First-principles data

Crystal  Symmetry  System  Theory  Remark  Result
CuAl$_{2}$  I4/mcm  0.2 at.% Cu-rich  RPBE + transition-state theory with r2SCAN vibrations  the same calculation in r2SCAN missed its lab check on diffusion in compounds; a lower path may exist  diffusion activation energy Q in the c direction at 300 °C for net transport of entire formula units (not tracer diffusion) 1.49 eV; common logarithm of the c-axis net-transport diffusivity (not the tracer value) of whole formula units in cm²/s at 100 °C -22.5; common logarithm of the c-axis net-transport diffusivity (not the tracer value) of whole formula units in cm²/s at 300 °C -15.5; common logarithm of the c-axis net-transport diffusivity (not the tracer value) of whole formula units in cm²/s at 400 °C -13.5
Hf2Si  I4/mcm  0.2 at.% excess Si  PBEsol + transition-state theory with r2SCAN vibrations  the same calculation in r2SCAN missed its lab check on diffusion in compounds; a lower path may exist  diffusion activation energy Q in the c direction at 300 °C for net transport of entire formula units (not tracer diffusion) 4.29 eV; common logarithm of the c-axis net-transport diffusivity (not the tracer value) of whole formula units in cm²/s at 100 °C -61.9; common logarithm of the c-axis net-transport diffusivity (not the tracer value) of whole formula units in cm²/s at 300 °C -41.7; common logarithm of the c-axis net-transport diffusivity (not the tracer value) of whole formula units in cm²/s at 400 °C -36.1
ScAl  Pm$\bar{3}$m  0.2 at.% Al-rich  PBEsol + transition-state theory with r2SCAN vibrations  the same calculation in r2SCAN missed its lab check on diffusion in compounds; a lower path may exist  local Arrhenius slope −k$_{B}$ ∂ln D/∂(1/T) at 300 °C for net-transport, non-tracer D of whole formula units 1.72 eV; log10 of the mass-transport (not tracer) diffusion coefficient of whole formula units in cm²/s at 100 °C -29.6; log10 of the mass-transport (not tracer) diffusion coefficient of whole formula units in cm²/s at 300 °C -21.3; log10 of the mass-transport (not tracer) diffusion coefficient of whole formula units in cm²/s at 400 °C -19.1
CaSi$_{2}$  R$\bar{3}$m  no deviation from stoichiometry  r2SCAN + transition-state theory with r2SCAN vibrations  this method missed its lab check on diffusion in compounds; a lower path may exist  diffusion activation energy Q in the c direction at 300 °C for net transport of entire formula units (not tracer diffusion) 6.20 eV; common logarithm of the c-axis net-transport diffusivity (not the tracer value) of whole formula units in cm²/s at 100 °C -80.0; common logarithm of the c-axis net-transport diffusivity (not the tracer value) of whole formula units in cm²/s at 300 °C -50.8; common logarithm of the c-axis net-transport diffusivity (not the tracer value) of whole formula units in cm²/s at 400 °C -42.7; D$_{0}$,c(formula unit), net transport, not tracer 5000 cm²/s; activation volume of the effective mass-transport diffusion coefficient of complete formula units, non-tracer, ∥ c 0.73 atomic volumes